formula & space group & case & theory & result \\
\hline
Nb7Pt intermetallic & R-3m, no. 166 & - & HSE06 & electronic DOS in a window of about ±0.4 eV centered on the Fermi energy 0.622 states/eV per atom \\
titanium nickel germanide TiNi3Ge2 & P63/mmc, no. 194 & -2.4% uniaxial deformation along [0001] & r2SCAN & electronic DOS in a window of about ±0.4 eV centered on the Fermi energy 0.656 states/eV per atom; energy relative to the unstrained structure 5.192 meV per atom; axial stress under uniaxial loading (tensile positive) -5.603 GPa \\